At the DFT (r2SCAN) level, RbScSiO4 (I-4) shows a volume of 18.7 Å³ per atom.